Computed values

fcc Au(100) deposited on cubic KZnF3(100) / r2SCAN+rVV10 (remark: this method failed a lab check: work of separation) / work of separation 0.723 J/m²
P4/mmm TlAlF4(001) on I41/a CaWO4(001) / r2SCAN+rVV10 with HSE06 band edges / valence offset (film less substrate) 1.45 eV / conduction offset (film less substrate) 1.13 eV
Pm-3m LaAlO3(110) on P4mm PbTiO3(100) / r2SCAN+rVV10 with HSE06 band edges / valence offset (film less substrate) -0.747 eV / conduction offset (film less substrate) 1.26 eV
defect chalcopyrite ZnIn2Te4(001) deposited on tetragonal AlInP2(001) [zincblende (100)], fit 2 / r2SCAN+rVV10 / work of separation 0.824 J/m² / shortest distance across 2.54 Å / interface dipole 0.0283 eV
GaS on ZrNI / r2SCAN+rVV10 with HSE06 band edges / electron barrier from the lower sheet into the upper 0.684 eV
AlZr in contact with HfSiO4 / r2SCAN with HSE06 band edges (remark: a learned potential made the glass; doubtful) / hole barrier 4.86 eV
fcc Rh(100) deposited on orthorhombic AlGaN2(010) [wurtzite (10-10)] / r2SCAN+rVV10 (remark: this method failed a lab check: work of separation) / work of separation 3.01 J/m²
scheelite-type ZrGeO4(112) deposited on cubic CdTe(110) / r2SCAN+rVV10 / work of separation 0.573 J/m² / shortest distance across 2.20 Å / interface dipole 0.785 eV